Computed values

We ran DD-PBE0 on interstitial H in amorphous In-Ga-Sn-Zn oxide (In:Ga:Sn:Zn = 2:1:1:2) (remark: a learned potential made the glass; not checked against measurements; some of its traps are shallow in r2SCAN, and may ionise in a larger cell) and found that its σ[ε(+1/-1)] over samples, each charge at its lowest-energy site is 0.22 eV.